Calculated properties

Ge_B–H_ad complex in free-standing monolayer h-BN by r2SCAN+rVV10 (remark: depends on the cell's size; a lower bound, as the guest's own compounds aren't counted; not checked against measurements) -> formation energy when neutral (B-rich, with Ge from diamond-structure Ge and H from H2 gas) 3.50 eV, formation energy when neutral (N-rich, with Ge from diamond-structure Ge and H from H2 gas) 0.81 eV
Al(CH₃)BrCl(ads) → Al(CH₃)Cl(ads) + Br(ads) on Al-terminated Al₃Ta(110) by r2SCAN+rVV10//rev-vdW-DF2 (remark: the same calculation in rev-vdW-DF2 missed its lab check) -> transition-state energy relative to the adsorbed reactant 0.50 eV, apparent activation energy relative to the gas-phase reactant -1.69 eV
amorphous InGaZnO4 (cooled at 3 K/ps), In atom (with a share of the trapped electrons; neighbours O at 2.08, 2.22 and 2.28 Å; nearest metal Zn at 2.75 Å; 3.24 Å from the defect) at interstitial H (charge -1; as a hydroxyl; nearest metals Zn at 2.5 Å, Zn at 2.6 Å, Ga at 2.7 Å, Zn at 2.8 Å and Ga at 3.2 Å) by r2SCAN meta-GGA (remark: not checked against measurements; a learned potential made the glass; metals trap two of the electrons, and in HSE06 such forms are almost never as stable as charge +1; includes a lasting rearrangement of the glass; without the cell's charged background, about 0.2 eV higher per unit of positive charge; with the core hole its sign may differ) -> In 1s binding energy shift in the initial-state approximation, relative to the In mean in the pristine film 0.38 eV, initial-state ΔBE(In 1s) vs. the same atom without the defect 0.37 eV
a-InGaZnO (In:Ga:Zn = 4:2:3), O atom (bonded to 2 In, 1 Ga and 1 Zn; 2.47 Å from the defect) at an O vacancy holding one H (charge +1; as H on metal; the missing O was bonded to 2 In and 2 Zn; nearest metals Zn at 1.8 Å, Zn at 1.9 Å, In at 2.0 Å, In at 2.6 Å and In at 3.7 Å) by HSE06 on r2SCAN geometries (remark: such values missed their lab check; a learned potential made the glass) -> C_Q(¹⁷O) -2.11 MHz
aqueous [Ga(C6H4O2)(OH)(H2O)3], octahedral, singlet, ligand bound by 2 phenolic O; ligand, in any protonation state: catecholate by B3LYP-D4/C-PCM with no outer waters -> maximum harmonic frequency ω_max 3824 cm-1
a-InGaZnO (In:Ga:Zn = 1:1:2) with one O atom replaced by N, at an O site originally bonded to Zn at 1.96 Å, Zn at 1.97 Å, Zn at 2.12 Å, In at 2.17 Å by HSE06 (relaxed in HSE06) (remark: a learned potential made the glass; not checked against measurements, and a related check on crystals missed; one site in one model) -> donor ionization energy (0/+1) 1.68 eV, E_CBM - E(-1/0) 0.79 eV, E(-1/+1) - E_VBM 1.21 eV, E(0/+1) - E_VBM 0.77 eV, acceptor ionization energy (-1/0) 1.66 eV
transition state in the aqueous cleavage of the Zn-O bond of Zn(OH)(H2O)2-OIn(OH)2(H2O) (a cluster model of an oxide of In, Ga, Zn or Sn, such as IGZO or ITO) by water, 3 further explicit waters, in pure water, hydrolysis; at this point: Zn-O breaks by ωB97M-V/SMD//B3LYP-D4 -> charge of the central Zn in Knizia's intrinsic atomic orbital scheme 1.55 e, leaving-oxygen IAO charge -1.00 e
CH₂OH on Rh(111) with 6.0 preadsorbed Cl atoms per nm², 1.01 nm² cell by rev-vdW-DF2 (remark: this method missed its lab check on clean surfaces) -> reaction energy to form it from the gases CH₄, H₂O and H₂ 0.92 eV, ΔE_ads relative to the clean surface (positive = weaker adsorption) 0.02 eV
an O vacancy in amorphous In-Zn oxide (In:Zn = 2:1) by DD-PBE0 (remark: a learned potential made the glass; not checked against measurements; some of its traps are shallow in r2SCAN, and may ionise in a larger cell) -> inter-sample standard deviation of the +2/0 thermodynamic charge transition level, between the lowest-energy sites of each charge state 0.15 eV
a-InGaZnO (In:Ga:Zn = 2:1:1), In atom (bonded to 4 O; to 5 O without the defect; 2.68 Å from the defect) at an O vacancy holding one H (charge +1; as H on metal; the missing O was bonded to 4 In; nearest metals In at 2.0 Å, In at 2.3 Å, In at 2.5 Å, In at 2.7 Å and In at 3.6 Å) by HSE06 on r2SCAN geometries (remark: such values missed their lab check, which had only other elements; a learned potential made the glass) -> ¹¹⁵In quadrupolar coupling constant C_Q -282 MHz
reactant complex of the gas-phase reaction Ru(cyclo[CHCHCHCHN])(EtCp) + SiF(OSiH3)3 → Ru(EtCp)F + Si(OSiH3)3(cyclo[NCHCHCHCH]), singlet; second reactant: a molecular model of a fluoride; surface modeled: silica by ωB97X-D3(BJ) -> Ru–N distance (bond broken in the reaction) 2.14 Å, Ru-N Mayer bond order (bond broken by the reaction) 0.34, Si–F distance (bond broken in the reaction) 1.63 Å, Si-F Mayer bond order (bond broken by the reaction) 0.99, Ru-F bond distance (bond that forms during the reaction) 3.70 Å, MBO(Ru–F) for the bond formed during the reaction 0.00
the aqueous oxidation of the Ga-P bond of GaCl2(H2O)-PH2 (a cluster model of GaP) by H2O2, 3 further explicit waters, etchant at 1 mol/L, multistep oxidation by ωB97M-V/SMD//B3LYP-D4 (remark: this method missed its lab check; B3LYP-D4 and ωB97M-V disagree, so the saddle may be misplaced; probably too high, as this functional overestimates saddles with a long O-O bond; the metal has fewer neighbors than in many solids, so may react far more easily than its film; the metal may hold too few waters; ωB97M-V's barriers on metals are below measured ones) -> ΔG‡ at 25 °C (maximum rise in G from the reactants or any prior minimum) 109.0 kJ/mol, log10 of the reaction rate per bond in 1/s from the Eyring equation at 25 °C with 1 M etchant -6.3